CePt (Cmcm); DFT-r2SCAN; Pt-site Vzz 18.2 ×10²¹ V/m²; ηQ(Pt) 0.53
I41md NbP(001) on Im-3m Fe(110); r²SCAN+rVV10 (remark: the work of separation and contact potential missed their lab checks); shortest nearest-neighbour distance across the interface 2.23 Å; contact potential difference Φ(NbP) − Φ(Fe) -0.40 eV
La4IrTe3 (Cmmm, no. 65); r²SCAN+rVV10; bulk/shear modulus ratio 2.07
K4AuHI2 (P2/m); r²SCAN+rVV10; Au-site Vzz -4.21 ×10²¹ V/m²; ηQ(Au) 0.70; magnitude of the Au quadrupole coupling constant 55.7 MHz; Au NQR frequency ν_NQR (highest line) 30.0 MHz; ηQ(H) 0.20